Simulation summary

- CuAg3Si2Se6 (P1): PET-MAD-S 1.6 (machine-learned potential) lowest ω_opt(Γ) (< 0 if imaginary) 20.66 1/cm
- sodium hexafluorotantalate (P42/mcm, #132): SevenNet-0 (machine-learned potential) (remark: without LO-TO splitting) highest phonon wavenumber at q = 0 (without LO–TO splitting) 653 1/cm
- ordered Ge0.25Sn0.75 (I-42d, #122): MACE-MPA-0 (machine-learned potential) E_f 0.03 eV per atom
- titanium gallium carbide (Ti6GaC) (R-3, #148): DFT-PBEsol DOS within ~0.2 eV of EF 1.024 states/eV per atom, Voigt–Reuss–Hill shear modulus 56.81 GPa, VRH-averaged elastic modulus E 148.4 GPa, stiffness matrix element C11 199.1 GPa, stiffness matrix element C12 80.20 GPa, stiffness matrix element C13 88.37 GPa
- ordered TaAl1.5In0.5 (Fmmm, #69): DFT-PBEsol atomic volume 21.8 Å³ per atom
- sodium cadmium phosphide (NaCdP) (P-6m2, #187): DFT-PBEsol incompressibility 37 GPa
- Hg4MgS4Te (Imm2): DFT (LDA) atomic volume 25.9 Å³ per atom
- NaCaAsO4 (I-4): DFT-HSE06 theoretical Eg 5.30 eV
- CsPb2RbSTe2 (Cm, #8): DFT-r2SCAN average distance from Cs to its 2 nearest neighbors 3.597 angstrom, average distance from Rb to its 2 nearest neighbors 3.414 angstrom
- Cd2HgS2Te (P3m1, #156): DFT-r2SCAN E_f -0.53 eV per atom
- Lu-Y-In-Ga compound LuYInGa (P4mm, #99): MACE-MPA-0 (machine-learned potential) (remark: doubtful: it relaxed to a cell whose proportions differ from the given one's by over 8%; without LO-TO splitting) highest phonon wavenumber at q = 0 (without LO–TO splitting) 132 1/cm
- Ru-Ir compound RuIr (P-6m2, #187): DFT-PBEsol DOS within ~0.2 eV of EF 0.872 states/eV per atom, mean magnitude of the group velocity on the Fermi surface 5.572 10⁵ m/s, Drude plasma energy ħω_p averaged over directions 8.125 eV, ħω_p,ab 8.170 eV, c-axis Drude plasma frequency 8.034 eV, ⟨ρλ⟩ (orientational average) 5.005 10⁻¹⁶ Ω m²
- ordered Mg0.5Hg0.5S (R-3m, #166), under biaxial strain of -0.5% in the (0001) plane: DFT-r2SCAN strain along the (0001) plane normal 0.148 %
- Sr-Mg-Cu compound SrMg2Cu (R3m, #160): DFT-PBEsol (remark: without LO-TO splitting) highest phonon wavenumber at q = 0 (without LO–TO splitting) 276 1/cm
- Al4AsN2P (R3m, #160): MS-PBEl DOS within ~0.2 eV of EF 0.082 states/eV per atom
- SiI4 (I-42m): rev-vdW-DF2 (remark: without LO-TO splitting) highest phonon wavenumber at q = 0 (without LO–TO splitting) 385 1/cm
- Ca4TiN4 (P-1): PET-OMat-S (machine-learned potential) E_f -1.21 eV per atom
- AsBa2Br2SbSr2 (P2/m, #10): MACE-MPA-0 (machine-learned potential) E_f -1.58 eV per atom
- rhombohedral Bi2Te3 (R-3m): RS-DDH theoretical Eg 0.64 eV; vs expt.: band gap 0.15 eV (tellurobismuthite)
- ε-Ag3Sn (Pmmn): PET-MAD-S 1.6 (machine-learned potential) lowest ω_opt(Γ) (< 0 if imaginary) 56.08 1/cm
- Ba-Ir-Ru compound BaIr2Ru (R3m, #160): MACE-MPA-0 (machine-learned potential) (remark: without LO-TO splitting) highest phonon wavenumber at q = 0 (without LO–TO splitting) 140 1/cm
- Sr-Au-Sn compound SrAuSn (P4/nmm, #129), with the lattice vectors of SrRhSn: DFT-HSE06 theoretical Eg 0.00 eV
- Pt-Al compound PtAl7 (P-1, #2): DFT-PBEsol incompressibility 110 GPa
- potassium lead hafnium telluride (K2PbHfTe4) (P2/m, #10): DFT-HSE06 smallest first-neighbour distance of hafnium 2.884 angstrom, longest Hf–X distance (X = first-shell neighbor) 2.967 angstrom
- Mg-Cu-Al compound MgCuAl4 (C2/m, #12): DFT-HSE06 (remark: without LO-TO splitting) highest phonon wavenumber at q = 0 (without LO–TO splitting) 344 1/cm
- indium gallium aluminum antimonide (In2Ga4AlSb7) (Imm2, #44): DFT-HSE06 theoretical Eg^dir 0.704 eV
- ordered Mg0.25Cd0.75Se0.25Te0.75 (P3m1, #156): PET-OMAD-S+D3(BJ) (machine-learned potential) atomic volume 31.3 Å³ per atom
- strontium bismuth oxide (SrBi2O6) (P-31m, #162), +4.5% biaxial strain parallel to (10-10), zero out-of-plane strain: DFT-HSE06 theoretical Eg^dir 2.647 eV, energy relative to the unstrained structure 32.65 meV atom⁻¹, half-trace of the in-plane stress tensor (compression negative) 6.571 GPa
- CoCu2 (P-62m): DFT-r2SCAN D_calc 9.049 g/cc, mean distance to the closest neighbouring atom 2.417 angstrom, a-axis length 6.990 angstrom, c-axis lattice parameter 2.421 angstrom, first-shell ⟨d⟩ at the Cu site 2.553 angstrom
- lithium bismuth sulfide (LiBiS) (P21/m, #11): rVV10 incompressibility 25 GPa
- Mg-Pt-Zn-Ga compound Mg3Pt2ZnGa3 (P-62m, #189): DFT-PBEsol intrinsic resistivity at 300 K 12.2 μΩ-cm
- CN5Ti2V4 (P3m1, #156): DFT-HSE06 magnetic moment 0.23 μ_B/atom